DFT results

triclinic Cs₄Ga₂S₅ (P-1)
functional: r2SCAN+rVV10
mean Bader basin volume (Cs): 38.0 Å³
mean Bader basin volume (Ga): 12.6 Å³
mean Bader basin volume (S): 35.1 Å³

hexagonal Mg₂NiAl₃ (P6₃/mmc)
functional: DFT-r2SCAN
absorption of a small sphere in water (400 to 700 nm): 10 μm²/μm³
absorption of a small sphere in water (700 to 1350 nm): 3.3 μm²/μm³